Computed values

C on Si's site near the interface of SiO2 on 4H-SiC(1-100), 2.0 Å into the 4H-SiC from interface 1, at a site bonded to 4 C | HSE06 (remark: one site in one model; this method missed its lab check) | isotropic part of the C1̄3 hyperfine tensor on the atom with the most spin, charge state -1 133.0 MHz